Simulation summary

Li1 O4 P1 Sr1 [P6$_1$] / r2SCAN / net magnetization 0.00 μB/atom
Ca2CoIrO6 [P21/c] / HSE06 / net magnetization 0.00 μB/atom
MgZnSeS [P3m1] / r²SCAN+rVV10 / net magnetization 0.00 μB/atom
Sr2Fe2Si2C [C2/m] / r2SCAN / net magnetization 0.00 μB/atom
Ba3 S6 Sc2 [I4/mmm] / r2SCAN / net magnetization 0.00 μB/atom
Cr2 S4 Ti1 [C2/m] / r2SCAN (remark: the magnetic order is undecided) / net magnetization 1.14 μB/atom
Co3 Ge1 Se5 [P2/m] / r2SCAN / net magnetization 0.12 μB/atom
Co3 Lu2 Ru1 [R$\bar{3}$m] / r2SCAN / net magnetization 0.76 μB/atom
LiGe2N3 [Cmc21] / r2SCAN / net magnetization 0.00 μB/atom
Ni7AlAs2 [I4/mmm] / r2SCAN / net magnetization 0.00 μB/atom
Ni1 Si2 Th3 [Pnma] / r2SCAN (remark: the magnetic order is undecided) / net magnetization 0.05 μB/atom
RuAsSe [P21/c] / r2SCAN / net magnetization 0.00 μB/atom